r2SCAN+rVV10 run on Sc₃NiSi₃ in C2/m finished: bulk modulus = 121 GPa
r2SCAN+rVV10 run on Hf₂GaSb₃(112) slab in P-4m2 finished: work function = 4.5 eV